Calculated properties

Within r²SCAN+rVV10, a surface N atom (bonded to H and 2 Si; 0.3 Å below the adsorbate-free surface's top heavy atom) beside reacted MeOH (split into CH3O (on Si) and H (on N)) on clean β-Si3N4(0001) surface (coverage 0.67 per nm²) (remark: the surface is metastable, as it has a lower form; other products may be lower) is found to have an internuclear distance of the nitrogen-hydrogen bond of 1.01 Å and an internuclear distance of the nitrogen-silicon bond of 1.71 Å.